DFT results

Calculations on Cu3SbS3 in P212121 with r2SCAN+rVV10 yield an ε_s of 12.